Task: estimate the r2SCAN meta-GGA result for AuBiCa2 [Cmcm, orthorhombic].
Answer: Bader charge on Au -0.86 e